At the PBEsol level, Sn5S2Se2Te (R-3m) shows an E_f of -0.41 eV/atom.